Simulation summary

With r2SCAN, we obtain for Fe$_4$YPr in F-43m, #216 a cell volume per atom of 17.2 Å³ per atom.

With r2SCAN, we obtain for Mn$_2$Li$_4$P$_2$S in P4/nmm, #129 a largest site-resolved magnetic moment of 3.82 μ_B, a saturation magnetic polarisation J$_s$ of 0.00 T and an energy of the lowest non-ferromagnetic order relative to the ferromagnetic state of -550 meV per magnetic atom.

With r²SCAN+U, we obtain for MoGaO$_3$ in C2/m, #12 a largest site-resolved magnetic moment of 1.72 μ_B, a saturation magnetic polarisation J$_s$ of 0.00 T and an energy of the lowest non-ferromagnetic order relative to the ferromagnetic state of -63 meV per magnetic atom.

With r2SCAN, we obtain for MoYF$_6$ in Fm-3m, #225 a D$_{calc}$ of 3.30 g/cm³, an E$_{hull}$ (compound itself excluded from the hull) of 56 meV atom⁻¹ and an atomization energy per atom of 5.36 eV atom⁻¹.